formula, case, method, remark, activation energy Ea (reference: reactants adsorbed separately) [eV]
reaction Rh(cod)(Cp)* + O* → Rh(cyclo[CCH2CH2CHCHCH2CH2CH])(Cp)* + OH* on Rh(211), "cod: 1,5-cyclooctadiene", optB88-vdW//rev-vdW-DF2, the same calculation in rev-vdW-DF2 missed its lab check, 0.73
the reaction CHCCHCHCHCHO* + O* → CHCCHCCHCHO* + OH* on Ru(0001), -, r2SCAN+rVV10//rev-vdW-DF2, the same calculation in rev-vdW-DF2 missed its lab check, 1.64
reaction MoCp(CO)2(NO)* + O* → Mo(cyclo[CCHCHCHCH])(CO)2(NO)* + OH* on Mo(321), -, rev-vdW-DF2, this method missed its lab check, 2.01